DFT results

Formula & Symmetry & Theory & Modulus of elasticity in shear [GPa] & Elastic modulus [GPa] \\
\hline
ThSiSe & I4/mmm & r²SCAN+rVV10 & 60 & 151 \\
LiCu$_{2}$Zn$_{2}$ & Cmcm & r²SCAN & 36 & 97 \\
Li$_{4}$Ni$_{3}$Sn(PO$_{4}$)$_{4}$ & Pm & r²SCAN+U+rVV10 & 43 & 111 \\
Tm$_{2}$AgIn & P4/mmm & r²SCAN & 34 & 89 \\
LiIrSn$_{2}$ & Fm$\bar{3}$m & r²SCAN & 20 & 58 \\
Li3CuF6 & R-3 & r²SCAN+U+rVV10 & 29 & 75 \\
Pa2Os6B & Fm-3m & r²SCAN+rVV10 & 133 & 347 \\
osarsite (OsAsS) & - & r²SCAN+rVV10 & 131 & 319 \\
La$_{2}$NI$_{2}$ & R$\bar{3}$m & r²SCAN+rVV10 & 18 & 46 \\
KPd$_{4}$Se$_{2}$ & Cmmm & r²SCAN & 18 & 47 \\
TiGaAl$_{2}$ & P4/mmm & r²SCAN & 68 & 171 \\
V$_{8}$Co & C2/m & r²SCAN & 43 & 120 \\
TiPt$_{2}$Cu & I4/mmm & r²SCAN & 94 & 249 \\
Tb$_{4}$SiSe$_{3}$ & I4/mmm & r²SCAN & 51 & 127 \\
NbPtGe & Pnma & r²SCAN & 57 & 157 \\
TiCoBi & F$\bar{4}$3m & r²SCAN+rVV10 & 64 & 167 \\
C6H4B2N2SeCl6 & C2/c & r²SCAN+rVV10 & 7 & 17 \\
LiPd2Ag3 & P4/mmm & r²SCAN & 32 & 86 \\
Fe$_{31}$Pd$_{32}$Si & I4/mmm & r²SCAN & 71 & 189 \\
La$_{4}$Mg$_{3}$Sn & R$\bar{3}$m & r²SCAN+rVV10 & 20 & 52 \\
orthorhombic LaPdO₃ & Pnma, no. 62 & r²SCAN & 34 & 95 \\
Hf$_{2}$MoIn & Fm$\bar{3}$m & r²SCAN & 44 & 119 \\
Fe$_{6}$RhAl & P4/mmm & r²SCAN & 80 & 207 \\
Na$_{2}$MnO$_{3}$ & C2/m & r²SCAN+U & 77 & 189 \\
PrAlTeO$_{6}$ & P$\bar{3}$1c & r²SCAN & 74 & 192 \\
YRuO3 & Pnma & r²SCAN & 78 & 208 \\
PbRu$_{3}$O$_{8}$ & Immm & r²SCAN & 87 & 230 \\
FeAl3Si2 & Pbcn & GGA-PBEsol & 85 & 209 \\
Hf$_{2}$O & P$\bar{3}$1m & r²SCAN+rVV10 & 115 & 288 \\
barium calcium carbonate & P2$_{1}$/m & r²SCAN+rVV10 & 31 & 80 \\
LaMn2Ge2 & I4/mmm & r²SCAN & 56 & 137 \\
Pd$_{2}$Cu$_{2}$H & P4/mmm & r²SCAN & 59 & 159 \\